* monoclinic Sr₃B₂S₆ (C2/c, #15): HSE06 E (HSE06) 53 GPa, rigidity modulus 20.8 GPa, HSE06 bulk modulus 37 GPa, Poisson ratio ν of the polycrystalline aggregate 0.264
* monoclinic Sr₂GdMoO₆ (P2₁/c, #14): HSE06 E (HSE06) 176 GPa, G_HSE06 68 GPa, bulk modulus 142.2 GPa